Simulation summary

Crystal; Symmetry; Case; Method; Remark; Result
amorphous InGaZnO4 surface with 6.9 OH groups per nm²; -; "band of the Ga-O stretch of OH bonded to Ga (the lower in wavenumber of 2 such; one mode per cell) at the reacting site before the step O-ZrCl3* + H2O → O-ZrCl2(OH)* + HCl (earlier: ZrCl4 binds at O-H and loses Cl as HCl), 1.2 nm² cell"; rev-vdW-DF2; "such values missed their lab check in r2SCAN+rVV10; one small patch, and a learned potential made the glass; other bonds also changed, which the equation doesn't show"; harmonic frequency ω 606 1/cm
hydroxylated m-HfO2(-111) with 2.3 terminal and 2.3 bridging OH groups per nm²; -; "band of the bend of OH bonded to two Hf (the 3rd highest in wavenumber of 3 such; one mode per cell) at the reacting site after the step O-H* + HfBr4 → O-HfBr3* + HBr, 1.3 nm² cell"; rev-vdW-DF2; "such values missed their lab check in r2SCAN+rVV10; the product may have lower forms"; harmonic frequency ω 771 1/cm
2H-MoS2; -; N_{S}–Se_{S} center, 2H polytype, at the measured lattice, charge 0, C1 symmetry, local vibrational mode: the 2nd highest of 4; RPBE; -; harmonic frequency ω 550 1/cm
amorphous SiO2 surface with 4.1 OH groups per nm²; -; "loss peak (mostly the O-H stretch of hydrogen-bonded OH bonded to Si; the lower in wavenumber of 2 such) in the infrared difference spectrum (after less before, reacting groups only, field normal to the surface, 20 cm-1 line width) of the step O-H* + O-Hf(C5H5)(NMe2)2* → (O)2Hf(C5H5)(NMe2)* + HNMe2 (earlier: HfCp(NMe2)3 binds at O-H and loses NMe2 as HNMe2), 1.5 nm² cell"; r2SCAN+rVV10; "such values missed their lab check in r2SCAN+rVV10; one small patch, and a learned potential made the glass; the product may have lower forms"; harmonic frequency ω 3025 1/cm
zinc-blende GaAs; F-43m; interstitial C, charge +1, C2v symmetry, local vibrational mode: the highest of 2, mainly a stretch of Ga-C; HSE06 at r2SCAN's lattice; -; ω_harm (64-site cell, 1 k-point) 762 1/cm
Ru(0001) surface with a (2×2) overlayer of O in hcp hollows at 0.25 ML coverage; -; "band of the symmetric Ru-O stretch of O bonded to three Ru and Ti (the higher in wavenumber of 2 such; one mode per cell) at the reacting site after the step TiCl4 → TiCl3* + Cl*, 1.0 nm² cell"; GGA-PBEsol; "such values missed their lab check in r2SCAN+rVV10; the product may have lower forms"; harmonic frequency ω 380 1/cm
W(110) with O occupying threefold hollows at half-monolayer coverage, (2×1); -; band of the W-O stretch of O bonded to Hf and two W (one mode per cell) at the reacting site after the step HfCl4 → HfCl3* + Cl*, 1.1 nm² cell; rev-vdW-DF2; "such values missed their lab check in r2SCAN+rVV10; the product may have lower forms"; harmonic frequency ω 408 1/cm
bare (110)-oriented Mo; -; band of the scissor of CH2 bonded to C and three Mo (one mode per cell) at the reacting site before the step Et* + H* → C2H6 (earlier: C2H6 dissociates at a bond to H), 1.1 nm² cell; rev-vdW-DF2; such values missed their lab check in r2SCAN+rVV10; harmonic frequency ω 1280 1/cm